DFT results

Crystal; Case; Theory; Remark; Stable charge state at the VBM of 4H-SiC [e]; q(EF = EC), 4H-SiC [e]
substitutional P on the Si site with added H near the SiO₂/4H-SiC{0001} interface; 5.8 Å into the 4H-SiC from interface 1, the Si face, (0001), of 4H-SiC against SiO2; TASK; "one site in one model; shallow levels aren't counted; the passivant doesn't stay bonded at the defect"; 2; 0.00